Calculated properties

Y4BSeS2 (Imma, no. 74), Imma-ordered, unlike-pair fraction 62%; HISS (remark: doubtful: it includes the strain energy of another functional's geometry); energy relative to the ordered Cmmm structure: 120.2 meV/atom
LiGaCl4 (I-4), at 1 GPa; HSE06+BSE; lowest direct exciton binding energy: 1.724 eV; optical gap (lowest bright exciton): 4.585 eV; refractive index at λ = 589 nm from the Bethe–Salpeter equation: 1.810
CH7N3O3 (P21/c); MACE-MPA-0+D3(BJ) (machine-learned potential) (remark: doubtful: it relaxed to a cell whose proportions differ from the given one's by over 8%); average volume per atom: 9 Å^3/atom
In2Ga2PSb3 (P3m1, no. 156), under biaxial strain of -2.4% in the (0001) plane; r²SCAN; strain energy per atom: 12.35 meV/atom; average in-plane stress (tensile positive): -2.843 GPa
In4GaB2P7 (Imm2), +3% biaxial strain in the (010) plane, other dimensions held; BLYP+D3(BJ); calculated lowest direct bandgap: 0.462 eV
LaMn2SiN (Cmcm, no. 63), +1.5% uniaxial deformation along [100]; GGA-PBEsol; calculated band gap: 0.0 eV
Rb2CuNiCl6 (P-3m1); LDA; mean density of states in a window of roughly ±0.2 eV centred on EF: 0.489 states/eV per atom; spin polarisation near the Fermi level: 59.94 %; maximum local spin moment: 1.061 Bohr magnetons
ZrTiPd2Cu2Al2 (P-4m2, no. 115); r2SCAN-L; mean density of states in a window of roughly ±0.2 eV centred on EF: 0.468 states/eV per atom
BaAu (Pnma, no. 62), +1.5% uniaxial deformation along [010]; SCAN; calculated band gap: 0.0 eV
GeSe2 (Pa-3, no. 205); r2SCAN+rVV10; bulk modulus B0: 48 GPa
BaAt2 (P-3m1, no. 164); PET-MAD-S 1.6+D3(BJ) (machine-learned potential); ΔHf: -1.9 eV atom⁻¹
Ca2Ge3O8 (C2/m, no. 12); TPSS (remark: doubtful: it includes the strain energy of another functional's geometry); ΔHf: -2.2 eV atom⁻¹
LiAgCrO4 (I-4); GGA-PBEsol (remark: doubtful); directionally averaged hole effective mass (harmonic mean): 7.077 mₑ
PtZn7Cd (Fmm2, no. 42); MACE-MPA-0 (machine-learned potential); arithmetic mean of the Voigt and Reuss shear moduli: 19.52 GPa; Young's modulus (Voigt–Reuss–Hill average): 54.32 GPa; Poisson's ratio (Hill): 0.392; speed of sound (longitudinal, polycrystalline): 3.446 km/s; transverse wave speed cT in a polycrystalline solid: 1.455 km/s; θD^el: 197.3 K
Hf2V2SiGe (I4mm, no. 107); GGA-PBEsol; calculated band gap: 0.0 eV
NiCr2SnO6 (R3), -1.5% biaxial strain in the (11-20) plane; SevenNet-l3i5 (machine-learned potential); average volume per atom: 11 Å^3/atom